First-principles data

r²SCAN run on ZrNi2P2 in I4/mmm, +1% biaxial strain in the (100) plane (remark: without LO-TO splitting) finished: highest-frequency Γ mode without LO–TO splitting = 415 cm^-1
GGA-PBEsol run on Al3 Co1 Ir2 in No. 164 (remark: without LO-TO splitting) finished: highest-frequency Γ mode without LO–TO splitting = 362 cm^-1
LDA run on Ag1 I1 In2 S3 in No. 8 (remark: without LO-TO splitting) finished: highest-frequency Γ mode without LO–TO splitting = 325 cm^-1
LDA run on Al2 B1 Sb3 in No. 119 (remark: without LO-TO splitting) finished: highest-frequency Γ mode without LO–TO splitting = 510 cm^-1